Simulation summary

crystal; symmetry; system; functional; result
4H-SiC; P63mc; B on Si's site next to O on C's site, 4H polytype, charge +1, Cs symmetry; PBEsol at r2SCAN's lattice; "average B–C bond length over 3 bonds to the defect B 1.629 angstrom; average O–Si bond length over 3 bonds to the defect O 1.852 angstrom"
diamond (carbon); -; substitutional boron impurity adjacent to a substitutional aluminum impurity, defect charge -1, point group C3v; RPBE at r2SCAN's lattice; average B–C bond length over 3 bonds to the defect B 1.531 angstrom